r2SCAN meta-GGA run on La2AgZn4Al3 (space group P-4m2, #115) finished: colour CIELAB (L*) = 80, colour CIELAB (a*) = -1, colour CIELAB (b*) = 2, colour CIELAB (C*) = 2
r2SCAN meta-GGA run on Sr2RhPt3Sn4 (space group P-4m2) finished: colour CIELAB (L*) = 81, colour CIELAB (a*) = 1, colour CIELAB (b*) = 11, colour CIELAB (C*) = 11